Simulation summary

At the LDA level, ZrTa₂NiSi₄ (zirconium tantalum nickel silicide) in #6 shows a density of states N(E) averaged over approximately EF ± 0.4 eV of 0.377 states/eV per atom.

At the r²SCAN+SOC level, Sc3CuPt in P2/c (2 + 2 superlattice) shows a density of states N(E) averaged over approximately EF ± 0.4 eV of 0.761 states/eV per atom.